ordered Ge$_{0.375}$Si$_{0.625}$ [R3m, rhombohedral], neutral Ge vacancy (V$_{Ge}$) (site 2 of 3), 32-atom cell, Ge-rich; PBE; formation energy 3.01 eV
delafossite AgInO2 [R-3m], neutral O vacancy, 28-atom cell, from the pure elements; r2SCAN+D3(BJ) (remark: doubtful: it includes the strain energy of another functional's geometry); formation energy 3.75 eV
CaGa4O7 [C2/c], neutral O vacancy (site 1 of 4), 24-atom cell, from the pure elements; PBEsol (remark: doubtful: it includes the strain energy of another functional's geometry); formation energy 4.11 eV
1T-LiTiS2 [P-3m1], neutral Li-on-Ti antisite, 36-atom cell, from the pure elements; RPBE (remark: doubtful: it includes the strain energy of another functional's geometry); formation energy 1.08 eV
Hf$_{8}$N$_{5}$ [P$\bar{4}$m2, tetragonal], neutral O in an interstitial position (O$_{i}$), 26-atom cell, Hf-rich; MACE-MPA-0 (machine-learned potential); formation energy -4.95 eV
Mn3O4 [I41/amd], neutral Mn vacancy (site 2 of 2), 28-atom cell, O-rich; PW91 (remark: doubtful: it includes the strain energy of another functional's geometry); formation energy -1.63 eV
CsBi [P21/c], neutral Bi vacancy (site 3 of 4), 32-atom cell, Cs-rich; PBE; formation energy 0.12 eV
AsGe$_{2}$SbTe$_{5}$ [P3m1, trigonal], neutral Te vacancy (V$_{Te}$) (next to 3 As and 3 Ge), 36-atom cell, from the pure elements; MACE-MPA-0 (machine-learned potential) (remark: doubtful: it includes the strain energy of another functional's geometry); formation energy 1.59 eV